- dissociation of adsorbed MoOF into adsorbed MoO and F on Mo(321): optB88-vdW//rev-vdW-DF2 (remark: the same calculation in rev-vdW-DF2 missed its lab check) Ea from the adsorbed reactant 0.44 eV
- amorphous In-Ga oxide (In:Ga = 3:1), O atom (bonded to 2 In and 2 Ga; to 1 In and 2 Ga without the defect; 2.63 Å from the defect) at interstitial H (charge -1; as H on metal; nearest metals Ga at 1.5 Å, Ga at 3.0 Å, In at 3.0 Å, Ga at 3.1 Å and Ga at 3.2 Å): r2SCAN meta-GGA (remark: not checked against measurements; a learned potential made the glass; usually not the lowest form at this charge; without the cell's charged background, about 0.2 eV higher per unit of positive charge; with the core hole its sign may differ) O 1s BE shift (initial state only) vs. mean O BE of the defect-free film 0.54 eV, ΔEB(O 1s, initial state) with respect to the same site in the defect-free cell 0.12 eV
- wurtzite Al0.75Sc0.25N containing 2.08 at.% gadolinium relative to total cations, no applied stress, one SQS realization with cell contents Al35Sc12GdN48: r2SCAN+rVV10 open-circuit LA velocity along c, vL^D 9.12 km s⁻¹
- alpha-quartz SiO2 (space group P3221), C on O's site next to interstitial K, charge +1, C1 symmetry, local vibrational mode: the only one, an asymmetric Si-C-Si stretch, in a phonon gap: r2SCAN meta-GGA (remark: its lab check passed, but had no case like this) harmonic wavenumber ν̃ 1024 cm-1
- Al2O3 (amorphous, 7.2 surface OH per nm²), surface Al atom (bonded to 5 O, and to F of the adsorbate; 2.0 Å below the adsorbate-free surface's top heavy atom) beside intact adsorbed CH3F, at a coverage of 0.90/nm²: PBEsol ΔSCF on r2SCAN+rVV10 geometries (remark: its lab check passed, but had no case like this; one small patch, and a learned potential made the glass; the surface is metastable, as it has a lower form; its calibration, in a metal, may not carry over) Al 2p3/2 XPS binding energy referred to the vacuum level of the surface before adsorption and calibrated to a single measured peak 79.80 eV
- InGaZnO4 with an amorphous structure, O atom (bonded to 1 In, 2 Ga and 1 Zn; 3.20 Å from the defect) at an O vacancy (charge +2; the missing O was bonded to 1 In, 1 Ga and 1 Zn; nearest metals Ga at 2.3 Å, In at 2.5 Å, Zn at 2.7 Å, Ga at 2.7 Å and Ga at 3.2 Å): r2SCAN meta-GGA (remark: such values missed their lab check; a learned potential made the glass) C_Q (e²qQ/h) of ¹⁷O 1.30 MHz, electric-field-gradient (EFG) asymmetry η 0.63
- dissociation of adsorbed CCHCH2CCCHCHC into adsorbed CCHCHCCCH2CC and H on Ir(211): RPBE//rev-vdW-DF2 (remark: not checked against measurements) energy change of the surface reaction, each species adsorbed on its own -0.49 eV
- I atom transfer from adsorbed AlHI2 to the Al-terminated θ-CuAl2(001) surface, leaving AlHI*: rev-vdW-DF2 (remark: this method missed its lab check) Ea from the adsorbed reactant 0.16 eV, Ea,app (from the gas-phase reactant) -1.87 eV
- near-interface N dangling-bond defect (N bonded to two Si) with additional F in Si4O5N2/Si(001), 3.7 Å deep in a-Si4O5N2, measured from interface 2: HSE06 hybrid DFT (remark: one site in one model; the site was built around H, so may be tight; a lower structure may be missing; not checked against measurements) fluorine binding energy (positive when bound, relative to the free atom) for a charge-conserving reaction at q = 0 2.82 eV, Eb vs. free F atom (EF = EV of Si, positive if bound) 2.78 eV, binding energy referenced to a single F atom in vacuum (Fermi level midway between the Si VBM and CBM, positive for exothermic binding) 2.21 eV, F binding energy with respect to the isolated atom, Fermi energy at the conduction-band edge of Si (positive if binding is favourable) 1.65 eV
- wurtzite-structure GaN containing 4.17 at.% zinc and 4.17 at.% hafnium relative to total cations, zero pressure, single Ga44Zn2Hf2N48 SQS realization, uniform (no nucleation or domain walls) switching through the layered hexagonal structure: DFT-LDA (remark: the same calculation in r2SCAN+rVV10 missed its lab check; real films switch at far lower fields) homogeneous-switching coercive field from the path's steepest slope, forward 36.4 MV/cm, intrinsic coercive field from the maximum slope of the switching path, backward 35.4 MV/cm
- indium zinc oxide (amorphous, 1 In per 2 Zn), In atom (bonded to 6 O; 2.37 Å from the defect) at an O vacancy (charge +2; the missing O was bonded to 4 In; nearest metals In at 2.4 Å, In at 2.4 Å, In at 2.5 Å, In at 2.7 Å and Zn at 3.0 Å): HSE06 on r2SCAN geometries (remark: such values missed their lab check, which had only other elements; a learned potential made the glass; the structure isn't a minimum in HSE06) indium-115 quadrupolar coupling C_Q 140 MHz
- Cl-terminated Si(001)-(2×1), reaction SiH4(g) + Cl* → H* + SiH3Cl(g) (exchange with a surface group; the two bonds swap partners) at a surface Si atom, periodic surface cell, 2.36 nm²: transition-state theory on ωB97M-V//r2SCAN+rVV10 (remark: not checked against measurements) decadic logarithm of the rate per available site in 1/s, from the gas phase over the barrier, at 1 Torr and 400 °C -8.8, decadic logarithm of the rate per available site in 1/s, from the gas phase over the barrier, at 1 Torr and 600 °C -6.0, decadic logarithm of the rate per available site in 1/s, from the gas phase over the barrier, at 1 Torr and 800 °C -4.2, decadic logarithm of the rate per available site in 1/s, from the gas phase over the barrier, at 1 Torr and 1000 °C -3.0
- OSG (SiCOH) with two methyl groups per three Si atoms (modeled as Si27C18O45H54), reaction Si-CH3 + HCl → Si-Cl + CH4 of one molecule with one Si-CH3 bond, a single typical 1.84 Å bond between the attacked Si (bound to 3 O, 1 C) and the leaving C (bound to 3 H, 1 Si, angles to the bond 107°, 112°, 113°): r2SCAN on r2SCAN+rVV10 geometries (remark: barely checked against measurements; the glass is a bond-switching model; probably about 0.2 eV too low, to judge by coupled cluster on molecules) ETS (vs. free gas + empty glass) 1.87 eV, reaction barrier measured from the molecule's most stable state beside the bond 1.64 eV
- clean RuAl(110) slab, surface Ru atom (bonded to 6 Al and 4 Ru, and to Cl of the adsorbate; 0.1 Å above the adsorbate-free surface's top heavy atom; one of 4 alike) beside reacted Cl2 (split into 2 × Cl (on Al and Ru)), at a coverage of 1.00/nm²: PBEsol ΔSCF on r2SCAN+rVV10 geometries (remark: its lab check passed, but had no case like this; its calibration, in a metal, may not carry over; other products may be lower) Ru 3d5/2 binding energy (referenced to the Fermi level, calibrated to one measured line) 278.68 eV
- β-silicon nitride (space group P63/m), Au_{i}, charge -2, spin 1/2, about Cs symmetry, nucleus: Si with 5 N at 1.73 to 2.05 Å, 3.58 Å from the atom with the most spin: PBEsol on HSE06 geometries (remark: this charge is never the stable one) spin-up minus spin-down electron count in the atom's Voronoi cell 0.015 electrons
- polar dissociation of gaseous SiH(NSi2H6) under electron impact (negative ion: SiH⁻, positive ion: rearranged NSi2H6⁺): r2SCAN-D4//ωB97X-D3(BJ) (remark: not checked against measurements) 0 K thermochemical threshold energy 8.94 eV
- aqueous cleavage of the Hf-N bond of Hf(NH2)3-NHHf(NH2)3 (a cluster model of a nitrogen-rich nitride of Hf) by acid hydrolysis with H3O⁺, 3 more waters included explicitly, 1 mol dm⁻³ etchant, proceeds by hydrolysis: LC-ωPBE-D3(BJ)/SMD//B3LYP-D4 (remark: this method missed its lab check; the metal has fewer neighbors than in many solids, so may react far more easily than its film; the metal may hold too few waters; ωB97M-V's barriers on metals are below measured ones; forms with a further bridge, which can be much lower, were left out) activation free energy at 25 °C (largest rise from the reactants or any earlier minimum) 35.9 kJ mol⁻¹, log10 of the reaction rate per bond in 1/s from the Eyring equation at 25 °C with 1 M etchant 6.5
- CoSi2 (space group Fm-3m), Ge on Si's site: RPBE + defect scattering theory (remark: not checked against measurements) specific residual resistivity (dilute limit) 0.165 μΩ cm per at.%
- gas-phase reaction PH2(NEtMe) → PH3 + MeN=CHMe: transition-state theory on CCSD(T)//PBE0-D3(BJ) (remark: not checked against measurements) log10 of the HPL rate constant k∞ in s⁻¹ at 200 °C -24.2, log10 of the HPL rate constant k∞ in s⁻¹ at 300 °C -17.6, log10 of the HPL rate constant k∞ in s⁻¹ at 400 °C -13.0
- gas-phase reaction GaMe3 + HF → GaMe2F + CH4: ωB97M-V//PBE0-D3(BJ) (remark: not checked against measurements; the barrier from the reactants' complex may be much higher) enthalpy of activation, ΔH‡, at T = 298 K for a single step, with separated reactants as the zero of enthalpy 13.3 kJ mol⁻¹, Gibbs free energy of activation at 298 K and 1 bar (one step, relative to separated reactants) 54 kJ mol⁻¹, Gibbs free energy of activation at 500 K and 1 bar (one step, relative to separated reactants) 82 kJ mol⁻¹, Gibbs free energy of activation at 700 K and 1 bar (one step, relative to separated reactants) 111 kJ mol⁻¹
- rutile-phase TiO2 containing 2 Al in place of Ti and 1 vacant O site per 8 formula units, most stable of the arrangements considered, (101) epilayer, -1% equibiaxial strain, symmetry P1, directions of the ideal rutile lattice, one domain at 0 K, strain held constant: DFT (PBEsol) (remark: the same calculation in r2SCAN+rVV10 missed its lab check; r2SCAN+rVV10 missed a lab check of how strain shifts anatase's soft mode; undoped rutile TiO2 comes out much too soft) polarisation response to a 1 MV/cm field normal to the film, in the more polarisable sense 5.83 μC/cm2, out-of-plane energy storage density at 1 MV/cm (softer polarity) 2.91 J/cm³
- unimolecular decomposition YH2(OH)⁻ → H + YH(OH)⁻ in vacuum: ωB97M-V//ωB97X-D3(BJ) (remark: not checked against measurements) fragmentation energy at 0 K 2.85 eV
- short-circuited capacitor of tetragonal P4mm PbTiO3(001) with VN(001) electrodes, 17 cation planes thick, ending in PbO, rock-salt VN strained to fit the film, abrupt single-domain model: PBEsol on r2SCAN+rVV10 geometries (remark: the same calculation in HSE06 missed its lab check; the electrode is strained by up to 5.3%; carriers spilled into the film in r2SCAN+rVV10, so barriers and fields reflect a pinned band edge, not the interface) Φn (P pointing away from the interface) -0.11 eV, electron Schottky barrier height with polarization pointing toward the interface -0.05 eV, hole Schottky barrier height with polarization pointing away from the interface 1.82 eV, hole barrier height for polarization directed toward the interface 1.76 eV
- beta′-TaRu, r²SCAN geometry: LAK (remark: the lattice has imaginary phonons at 295 K in one or more functionals) Sharvin conductance per unit area through the (001) plane 1.34 ×10¹⁵ S/m², Sharvin conductance per unit area through the (100) plane 0.996 ×10¹⁵ S/m², Sharvin conductance per unit area through the (110) plane 1.02 ×10¹⁵ S/m², Sharvin conductance per unit area through the (101) plane 1.24 ×10¹⁵ S/m², Sharvin conductance per unit area through the (111) plane 1.20 ×10¹⁵ S/m²